crystal, space group, case, method, ω at 50% κ_ph accumulation [cm-1], ω at 90% κ_ph accumulation [cm-1]
AgSn₂As₃, Cc, for T = 600 K, r2SCAN+rVV10, 24, 81
PbNiF₆, R-3, for T = 300 K, r2SCAN+U, 46, 89